ωB97X-D3(BJ) gives the exchange reaction HfI4(g) + SiH2Cl2(g) → HfClI3(g) + SiH2ClI(g) a distance between the newly bonded Hf and Cl atoms in the first product of 2.31 Å, a Mayer bond order of the first product's new hafnium–chlorine bond of 1.20, a Hirshfeld atomic charge of hafnium in product 1 of 0.45 e, a new Si–I bond length in the second product of 2.41 Å, a Mayer bond order (MBO) of the newly formed Si–I bond in the second product of 1.18 and a Hirshfeld charge of the silicon atom in the second product of 0.30 e.